Calculated properties

Crystal, Symmetry, Case, Method, Remark, Result
reaction Ru(chd)(CO)3* → Ru(chd)(CO)2* + CO* on Al-terminated RuAl(100) precovered with 14.9 Al per nm², -, "1.61 nm² cell, chd: 1,3-cyclohexadiene", rev-vdW-DF2, this method missed its lab check on clean surfaces' barriers; the surface itself rearranges; the saddle has no imaginary mode on a rigid slab; the layer is metastable, "forward barrier E_a,fwd, referenced to the adsorbed reactant 0.06 eV"
homogeneous gas-phase protolytic reaction between TaH₂Br₃ and H₂ producing TaH₃Br₂ and HBr, -, -, transition-state theory with Eckart tunneling on CCSD(T)//ωB97X-D3(BJ), "the same calculation in ωB97M-V missed its lab check on rates; its basis overbinds saddles with such heavy atoms, so the barrier is probably too low", "log10 k at 100 °C (high-pressure limit, k in cm³ molecule⁻¹ s⁻¹) -30.2; log10 k at 200 °C (high-pressure limit, k in cm³ molecule⁻¹ s⁻¹) -26.2; log10 k at 300 °C (high-pressure limit, k in cm³ molecule⁻¹ s⁻¹) -23.5; log10 k at 400 °C (high-pressure limit, k in cm³ molecule⁻¹ s⁻¹) -21.7"
α-cristobalite SiO₂(101) surface with 4.9 single silanol groups/nm², -, "reaction OH* + phenol → OPh* + H2O (surface group's replacement), lateral cell size 1.63 nm²", transition-state theory on HSE06-D3(BJ)//r²SCAN+rVV10, not checked against measurements, "log10 of the barrier-crossing rate in s⁻¹ per vacant site from the gas phase at 200 °C and 1 Torr -6.2; log10 of the barrier-crossing rate in s⁻¹ per vacant site from the gas phase at 300 °C and 1 Torr -5.1; log10 of the barrier-crossing rate in s⁻¹ per vacant site from the gas phase at 400 °C and 1 Torr -4.3; log10 k for the surface reaction of the adsorbed reactant (k in s⁻¹, 100 °C) -8.2; log10 k for the surface reaction of the adsorbed reactant (k in s⁻¹, 200 °C) -3.9; log10 k for the surface reaction of the adsorbed reactant (k in s⁻¹, 300 °C) -1.1"
monoclinic zirconia, #14, "La at the Zr position neighboring Ga at the Zr position, charge -2, atom: O with 3 Zr at 2.03 to 2.13 Å, 2.9 Å from the defect", r²SCAN, -, net Bader charge on O in the ground state -1.30 e; shift in the QTAIM atomic charge of O from its value in the defect-free crystal 0.06 e
elementary step H₂O* → OH* + H* on CO-covered Mo(321) with 9.0 preadsorbed CO per nm², -, lateral cell area: 1.11 nm², harmonic transition-state theory on optB88-vdW//rev-vdW-DF2, "the same calculation in rev-vdW-DF2 missed its lab check on clean surfaces' barriers; the layer has a lower arrangement that the search missed; the layer rearranges into a higher form than its reference, and a lower one may exist; the search may have missed a lower arrangement of the layer; any barrier to entering the layer is left out", "log10(s_r) at 300 °C, with s_r the reactive sticking coefficient without blocking by the layer -1.2"
"lone W adatom on the Cr-alloyed Ru(0001) surface, with Cr in 25% of top-layer sites", -, -, PBEsol, the added element's arrangement is assumed, "d_TS(ad–Ru), shortest, lowest-barrier hop 2.27 Å; vertical distance above the clean surface's outermost atom at the saddle of the minimum-barrier hop 1.71 Å; net Bader charge at the saddle point of the lowest-energy hopping path 0.30 e; abs(μ_spin) on the adatom (Hirshfeld, easiest-hop saddle) 0.08 Bohr magnetons"
gas-phase abstraction Sc(acac)3 + CH3 → Sc(CH3C(O)CHC(CH2)O)(acac)2 + CH4, -, acac: acetylacetonate, ωB97M-V//ωB97X-D3(BJ), this method missed its lab check on activation energies, enthalpic barrier at 298 K from infinitely separated reactants along the doublet reaction path 36.6 kJ mol⁻¹
"HfO₂:N in the monoclinic P21/c phase, N on 3.12% of the anion sublattice, compensating V_O on 1.56% of sites", -, "lattice-matched to the (001) plane of the polar phase at 0% biaxial strain, in its own lowest-energy orientation, Hf₃₂O₆₁N₂ supercell", LDA, not checked against measurements, shortest pseudocubic lattice parameter 4.980 Å; intermediate pseudocubic lattice parameter 5.178 Å; long-axis lattice parameter of the pseudocubic cell 5.224 Å
hexagonal lanthanum oxide, -, "Taᵢ diffusion, path: the lowest for long-range travel within one plane, charge +2", r²SCAN, a rival form or path lies close; the supercell may bias an open shell's anisotropy; not checked against measurements, "strain derivative of the migration barrier for biaxial strain in the (001) plane (tensile positive) -72 meV/%; smallest signed change in migration barrier per unit tensile strain over all orientations, uniaxial stress along [100] -47 meV/%; largest (most positive) strain coefficient of the migration energy among orientations, under uniaxial tension along [100] 16 meV/%"
amorphous Al2O3 on amorphous In3GaZn2O8, -, "interstitial H (charge +1; 3.6 Å into the amorphous Al2O3 from the interface; nearest its centre are H at 0.0 Å, O at 1.0 Å and O at 2.1 Å) in a stack", PBEsol on HSE06 geometries, atoms' shifts narrowly missed their lab check; one small model of the interface; includes a wider rearrangement of the stack, "defect-induced O 1s BE shift in the initial-state approximation (one atom, 2.6 Å from the defect center) 0.37 eV; initial-state contribution to the defect-induced O 1s binding-energy shift ΔE_B of an individual atom 2.7 Å from the defect center (algebraically 3rd highest of 3 distinct shifts at that distance) 0.28 eV; change in O 1s binding energy on introducing the defect (initial-state model, single-atom value, 2nd highest among 3 kinds of site 2.7 Å from the defect centre) 0.41 eV; defect-induced initial-state O 1s binding-energy shift for one atom 2.7 Å from the defect center (highest value among 3 site types at that distance) 0.62 eV; defect-induced Al 2p BE shift in the initial-state approximation (one atom, 2.7 Å from the defect center) 0.29 eV; defect-induced O 1s BE shift in the initial-state approximation (one atom, 2.8 Å from the defect center) 0.36 eV"
HfO2, Pca21, "Ti on Hf's site next to interstitial H, charge 0, spin 1/2, about C1 symmetry, nucleus: Hf with 7 O at 2.05 to 2.30 Å, 3.37 Å from the atom with the most spin", HSE06, the electron may be partly the host's own, integrated spin magnetization in the atom's Voronoi volume 0.002 electrons; N_d↑ − N_d↓ in the atom's PAW sphere 0.001 electrons
alpha-alumina, #167, "vanadium at the Al position, net spin moment: 0 μB for charge +2, 1 μB for charge +1", r²SCAN, this method missed its lab check, (2+/1+) level relative to the valence band maximum 1.12 eV; (2+/1+) level's depth below the conduction band minimum 6.03 eV